First-principles data

ordered AlAs0.5Sb0.5 (space group No. 115) by PET-MAD-S 1.6 (machine-learned potential) → lowest Γ-point phonon frequency excluding acoustic modes (imaginary reported as negative) 83.17 1/cm